Simulation summary

1. wurtzite GaN, Ru at an interstitial site (Ru_{i}), defect charge of 0: DFT-r2SCAN (remark: the ground state's spin is unsure) average Bader charge of 2 Ga atoms 2.7 Å from the defect center 1.60 e, average Bader charge of 2 N atoms 3.0 Å from the defect center -1.60 e, N Bader charge (one atom, 3.4 Å from the defect center) -1.61 e, Ga Bader charge (one atom, 3.5 Å from the defect center) 1.61 e, average Bader charge of 2 N atoms 3.5 Å from the defect center -1.60 e, Ga Bader charge (one atom, 3.7 Å from the defect center) 1.63 e
2. β-Ga2O3 (space group C2/m), defect pair of a Zn-for-Ga substitution and a Zr-for-Ga substitution (Zn_{Ga}–Zr_{Ga}), charge state 0, at the Ga site coordinated by 6 O at 1.94–2.07 Å: DFT-r2SCAN Ga Bader charge (one atom, 4.5 Å from the defect center) 2.00 e, Ga Bader charge (one atom, 4.7 Å from the defect center) 2.00 e